First-principles data

According to HSEsol, a (100)-oriented Ac1 Na1 Pb2 S4 surface (space group I4/mmm, tetragonal) (5.9 Å thick film) has an IP of 4.8 eV.